compound, space group, case, functional, remark, isotropic ²⁹Si hyperfine parameter A_iso [MHz], axial spin-dipolar term b of the ²⁹Si A-tensor (A∥ = a_iso + 2b) [MHz]
4H-silicon carbide, P63mc, "Be substituting for Si neighboring Sc substituting for Si, 4H polytype, charge 0, spin 1/2, on the quasi-cubic site of Si and the quasi-cubic site of Si, about C1 symmetry, nucleus: Si with 4 C at 1.85 to 1.90 Å, 4.01 Å from the atom with the most spin, mean of 2 alike", DD-PBE0 on HSE06 geometries, the isotropic part lacks core polarization, -13.4, -1.57